Calculated properties

Calculations on the hcp Ru(0001) / Rh2Si-terminated MnP-type RhSi(101) junction (layers bottom-up, 12:3 surface cells, max. strain 2.1%, close-packed directions parallel) with r2SCAN (remark: this method missed its lab check; an idealized interface) yield a work of adhesion (between the lower Ru and the upper RhSi) of 3.73 J/m². Calculations on Ti at the Rh/TiN coincidence interface (Rh(111) ∥ TiN(111), Ti-terminated) (one solute atom per 1.00 nm², with TiN strained -0.4% and -0.4% to fit a 16:13 surface-cell match at 13.9° rotation) with r2SCAN (remark: not checked against measurements; an idealized interface, with no sites tried inside the TiN) yield a segregation energy from a substitutional site in bulk Rh (negative if bound) (most stable site) of 0.18 eV. Calculations on one Sb adatom on unsupported graphene with a divacancy whose 4 edge carbons are replaced in alternation by N and O with rev-vdW-DF2 on r²SCAN+rVV10 geometries (remark: not checked against measurements) yield a barrier to pass through the sheet from where it lands of 2.30 eV. With r²SCAN+rVV10, we obtain for a C atom (in C2H5Ga; bonded to 2 H, C and Ga) of reacted GaEt3 (split into C2H5Ga (on Rh) and 2 × C2H5 (on Rh)) on clean (111) surface of rhodium (coverage = 1.01/nm2) (remark: other products may be lower) a bond length C-H of 1.09 Å, a bond length C-C of 1.53 Å, a bond length C-Ga of 1.97 Å and a height above the adsorbate-free surface's top heavy atom of 3.9 Å. Calculations on an O atom (of a hydroxyl; neighbours Ga at 1.89 Å (which has 4 O), Ga at 2.05 Å (5 O); H at 1.008 Å; 1.01 Å from the defect) at interstitial H (charge -1; as a hydroxyl; nearest metals Ga at 2.3 Å, Ga at 2.5 Å, Ga at 2.6 Å, Zn at 3.1 Å and Zn at 3.1 Å) in amorphous Ga-Zn oxide (Ga:Zn = 1:2) with HSE06 ΔSCF on r²SCAN geometries (remark: a learned potential made the glass; metals trap two of the electrons, and in HSE06 such forms are almost never as stable as charge +1; without the cell's charged background, about 0.2 eV higher per unit of positive charge) yield a core-level O 1s binding-energy shift (relative to its element's mean in the defect-free film) of 1.32 eV. With r²SCAN + harmonic transition-state theory, we obtain for F hopping between interstitial positions in hexagonal tantalum disilicide [P6222, #180] (along the axis of easiest diffusion, little anisotropy) (remark: not checked against measurements; most of the impurity would be trapped at vacancies, so a measured diffusivity would be lower) a log10 of the diffusivity in m²/s (100 °C) of -14.4, a log10 of the diffusivity in m²/s (400 °C) of -10.9, a log10 of the diffusivity in m²/s (800 °C) of -9.3, an activation energy of diffusion (Arrhenius slope at 400 °C) of 0.56 eV and a log10 of the diffusion prefactor D0 in m²/s (400 °C) of -6.7. Calculations on the short-circuited MoN/wz-AlN/MoN heterostructure (N-terminated electrodes, all layers (0001)-oriented) (8 cation layers in the film, MoN (NiAs prototype) strained to the film's in-plane lattice, sharp-interface monodomain model, layers indexed from tail to head of P) with r²SCAN+rVV10 (remark: not checked against measurements; an electrode reconstructed) yield an out-of-plane polar cation-anion offset in cation plane 1 of 0.50 Å, an out-of-plane polar cation-anion offset in cation plane 2 of 0.58 Å, an out-of-plane polar cation-anion offset in cation plane 3 of 0.60 Å, an out-of-plane polar cation-anion offset in cation plane 4 of 0.60 Å, an out-of-plane polar cation-anion offset in cation plane 5 of 0.60 Å and an out-of-plane polar cation-anion offset in cation plane 6 of 0.60 Å. Calculations on the reaction MoBr* → Mo* + Br* on Si-terminated tetragonal MoSi2(112) with harmonic transition-state theory on optB88-vdW//rev-vdW-DF2 (remark: the same calculation in rev-vdW-DF2 missed its lab check on barriers) yield a log10 of the forward rate constant in s⁻¹ (200 °C) of 2.7, a log10 of the forward rate constant in s⁻¹ (300 °C) of 4.4, a log10 of the forward rate constant in s⁻¹ (400 °C) of 5.6 and a log10 of the backward rate constant in s⁻¹ (300 °C, per site at unit coverages) of 10.4. Calculations on an O atom (of a hydroxyl; neighbours Zn at 1.97 Å (which has 4 O), Zn at 1.99 Å (5 O), Zn at 2.02 Å (3 O); H at 1.014 Å; 1.01 Å from the defect) at interstitial H (charge -1; as a hydroxyl; nearest metals Zn at 2.2 Å, Zn at 2.3 Å, Zn at 2.4 Å, Zn at 2.6 Å and In at 2.8 Å) in amorphous ternary oxide containing indium and zinc in a mole ratio of 1 to 3 with r2SCAN (remark: such values missed their lab check; a learned potential made the glass; it may ionize in a larger cell; metals trap two of the electrons, and in HSE06 such forms are almost never as stable as charge +1) yield a quadrupole coupling C_Q of ¹⁷O of -3.10 MHz and a field-gradient asymmetry η of 0.69. Calculations on the band of the twist of SiH2 bonded to C and Si (one mode per cell) at the reacting site after the step Si2H6(g) → Si2H5* + H* (at the two atoms of one dimer (bare Si and bare C)) on clean Si(001)-2×1 (2.4 nm² cell) with r²SCAN+rVV10 (remark: the product may have lower forms) yield a harmonic wavenumber of 772 cm-1. Calculations on a Ti–vacancy defect pair (Ti_Si–Va_Si) in 4H-silicon carbide (4H phase, net charge -2, total spin 1, silicon h site and silicon k site, approximate point group Cs) with DD-PBE0 on HSE06 geometries yield a net spin on all the C atoms of 1.90 electrons, a net spin on all the Si atoms of 0.10 electrons and a net spin on all the Ti atoms of 0.00 electrons. Calculations on an O atom (bonded to 2 In and 1 Ga; 2.58 Å from the defect) at an O vacancy (charge +2; the missing O was bonded to 2 In and 2 Ga; nearest metals In at 2.2 Å, Ga at 2.4 Å, In at 2.5 Å, Ga at 2.6 Å and Ga at 3.4 Å) in amorphous ternary oxide containing indium and gallium in a mole ratio of 3 to 1 with HSE06 on r²SCAN geometries (remark: such values missed their lab check; a learned potential made the glass; includes a lasting rearrangement of the glass) yield a quadrupole coupling C_Q of ¹⁷O of 5.22 MHz. With transition-state theory on HSE06-D3(BJ)//r²SCAN+rVV10, we obtain for the ligand transfer F* + Al(CH3)3 → CH3* + AlF(CH3)2, which hands CH3 to a top Hf atom (originally bonded to 5 F and 3 O) on fluorinated monoclinic HfO2(-111) surface at a F coverage of 18.3 nm⁻² (in-plane supercell area: 1.31 nm2) (remark: r2SCAN+rVV10 missed its lab check on barriers; a higher saddle may lie on the way; the products lie above the transition state; the starting site has a lower form; the surface is metastable, as it has a lower form) a log10 of the rate of crossing the barrier in s⁻¹ (from the gas at 1 Torr, per free site, 150 °C) of 4.1, a log10 of the rate of crossing the barrier in s⁻¹ (from the gas at 1 Torr, per free site, 250 °C) of 3.2, a log10 of the rate of crossing the barrier in s⁻¹ (from the gas at 1 Torr, per free site, 350 °C) of 2.6, a log10 of the rate constant of crossing the barrier in s⁻¹ (from the adsorbed state, 150 °C) of 7.0, a log10 of the rate constant of crossing the barrier in s⁻¹ (from the adsorbed state, 250 °C) of 7.9 and a log10 of the rate constant of crossing the barrier in s⁻¹ (from the adsorbed state, 350 °C) of 8.5. With r²SCAN + Landauer transport, we obtain for F-decorated Σ11 (113)[1-10] STGB of FCC Cu (substitutional solute on the Cu site, 4.72 atoms nm⁻²) (remark: this method missed its lab check on pure metals' clean boundaries; may not be converged) a specific resistance added to the clean boundary's of 0.492 fΩ m², a specific resistance of 0.557 fΩ m², a mean electron reflection probability of 38.7 % and a Landauer conductance per area of 0.6950 ×10¹⁵ S/m². Calculations on CH4 surface species on a NiSi2(111) slab with silicon termination with rev-vdW-DF2 yield a zero-point energy change on adsorption of 0.02 eV, a net Bader charge on the adsorbate of -0.02 e, a work function change on adsorption (one adsorbate per 1.15 nm²) of -0.03 eV and a highest harmonic wavenumber of the adsorbate of 3056 cm-1. Calculations on an O atom (in a molecule with no bond to the surface; bonded to H and O; accepting an H bond from O, donating an H bond to O; one of 2 alike) of intact adsorbed H2O2 on a-Al2O3 with OH coverage of 7.2 nm⁻² (coverage = 0.90/nm2) with r²SCAN ΔSCF on r²SCAN+rVV10 geometries (remark: one small patch, and a learned potential made the glass; the surface is metastable, as it has a lower form; less sure, as electrons probably drifted into a level that the hole pulls down) yield a core-level O 1s binding energy (from the vacuum level of the adsorbate-free surface, calibrated to one measured line) of 538.59 eV, a core-level O 1s binding-energy shift (relative to the substrate's own line) of 2.56 eV and a final-state (screening) part of the O 1s shift (relative to the substrate's own line) of 0.50 eV.